Calculated properties

When trigonal Mg₂Cd₂STe₃ (P3m1, no. 156) is calculated with HLE16, the calculated band gap is 2.2 eV.
When tetragonal CuLi₂KO₂ (I4/mmm, no. 139) is calculated with RPA@r²SCAN, the heat of formation is -1.4 eV/atom.
We ran PBEsol on cubic CdNaCs₂F₆ (Fm3̄m, no. 225) ((001)-plane biaxial strain: +3.6%) and found that its lowest Γ-point phonon frequency excluding acoustic modes (imaginary reported as negative) is 54.04 1/cm.
When tetragonal InAgPt₂ (P4/mmm, no. 123) is calculated with LDA, the DOS within ~0.2 eV of E_F is 0.225 states/eV per atom, the mean Fermi speed is 5.993 10⁵ m/s, the isotropic shear modulus μ (Hill approximation) is 70.06 GPa, the Young's modulus (Voigt–Reuss–Hill average) is 188.8 GPa, the elastic constant C11 is 274.9 GPa and the elastic constant C12 is 152.4 GPa.